tetragonal LaLuH<sub>4</sub> [P4/mmm, tetragonal], superlattice period 1 + 1 by PET-OMat-S (machine-learned potential) => G<sub>VRH</sub> 47.66 GPa, VRH Young's modulus 118.2 GPa, ν<sub>VRH</sub> 0.240, polycrystalline P-wave velocity 4.469 km/s, polycrystalline transverse sound velocity 2.615 km/s, elastic Debye temperature θ<sub>D</sub> 370.8 K
La2YCd [P4/mmm] by DFT-r2SCAN => ρλ along the c-axis 12.59 10⁻¹⁶ Ω m²